| Compound | Space group | System | Functional | Nearest-neighbour Zr–As distance, charge state +1 [angstrom] | Zr displacement from the ideal lattice site, charge state +1 [angstrom] | Nearest-neighbour Zr–As distance, charge state 0 [angstrom] | Zr displacement from the ideal lattice site, charge state 0 [angstrom] |
|---|---|---|---|---|---|---|---|
| cubic BAs | F-43m | Zr on B's site | HSE06 | 2.40 | 1.04 | 2.41 | 1.28 |